First-principles data

AgCuCoIn in F-43m, 10 GPa
functional: SCAN
density of states N(E) averaged over approximately E_F ± 0.2 eV: 0.363 states/eV per atom
mean Fermi speed: 8.733 10⁵ m/s
spin polarization around the Fermi energy: -26.96 %
largest on-site spin moment: 1.714 μ_B

GaAs in P63/mmc
functional: PBE
incompressibility: 69 GPa
experimental value: GaAs (cubic, F-43m): bulk modulus 75 GPa

La2TiMnS6 in Fm-3m
functional: LDA
remark: doubtful: it includes the strain energy of another functional's geometry
heat of formation: -1.56 eV per atom

TaNbCN in P3m1, -1.2% uniaxial strain parallel to [0001]
functional: PW91
density of states N(E) averaged over approximately E_F ± 0.2 eV: 0.499 states/eV per atom
mean Fermi speed: 3.813 10⁵ m/s

Zr2SnPtSe8, two-dimensional crystal, uniaxial Δa/a_0 = -1.6%, with a the shortest lattice vector
functional: LDA
CBM depth below vacuum: 5.33 eV

Ca2H3PO6 in P-62m
functional: PBEsol
remark: doubtful
static ε_r: 13.5

PbVO2Se in P4/mmm, on the lattice of PbZrO2Se
functional: PBE
net magnetic moment μ: 0.20 μB/atom

h-MgO in P63/mmc, 4 GPa
functional: LDA
calculated lowest direct band-gap energy E_dir: 3.615 eV
experimental value: MgO (rock-salt, Fm-3m) at ambient pressure: band gap 7.8 eV (approximate)

GaAl3N4 in P3m1, under biaxial strain of +3% in the (0001) plane, other dimensions fixed
functional: PW91
m_e*: 0.23 m₀

CuIn in Imma
functional: PBEsol
density of states N(E) averaged over approximately E_F ± 0.2 eV: 0.273 states/eV per atom
mean Fermi speed: 10.75 10⁵ m/s

Li2ZnVO4 in P-6m2
functional: PBE
heat of formation: -1.99 eV per atom

Pt6TiSi2 in P-6, 9 GPa
functional: LDA
density of states N(E) averaged over approximately E_F ± 0.2 eV: 0.221 states/eV per atom